Computed values

Within PBEsol on r²SCAN geometries, Al on Ti's site (in the electrode's outer plane; nearest its centre are Al at 0.0 Å, O at 1.8 Å and N at 2.1 Å) in a stack of (010)-oriented monoclinic HfO₂ between two (001)-oriented TiN electrodes with O added at an areal density of 7.5 nm⁻² (remark: atoms' shifts narrowly missed their lab check; one small model of the interface) is found to have a defect-induced Ti 2p BE shift in the initial-state approximation (one atom, 2.9 Å from the defect center) of 0.04 eV, a defect-induced O 1s BE shift in the initial-state approximation (one atom, 3.0 Å from the defect center) of 0.01 eV, a defect-induced initial-state Ti 2p binding-energy shift averaged over 2 atoms 3.1 Å from the defect center (lower-valued of 2 site types at that distance) of -0.03 eV, a change in Ti 2p binding energy on introducing the defect (initial-state model, single atom, higher in value of 2 kinds of site 3.1 Å from the defect centre) of 0.01 eV, an average initial-state Ti 2p BE shift due to the defect for 4 atoms 3.2 Å from its center of 0.01 eV and a defect-induced O 1s BE shift in the initial-state approximation (one atom, 3.2 Å from the defect center) of 0.00 eV.